Simulation summary

With LAK on r²SCAN geometries, we obtain for an O atom (bonded to 2 In and 2 Zn; to 2 In and 1 Zn without the defect; 3.40 Å from the defect) at an O vacancy (charge +2; the missing O was bonded to 1 In, 1 Ga and 1 Zn; nearest metals Zn at 2.2 Å, Ga at 3.0 Å, Zn at 3.4 Å, In at 3.4 Å and Zn at 3.4 Å) in amorphous InGaZnO4 of low density (5.24 g/cm³) (remark: such values missed their lab check; a learned potential made the glass; the structure isn't a minimum in HSE06; includes a lasting rearrangement of the glass) a NQCC C_Q for ¹⁷O of 2.71 MHz.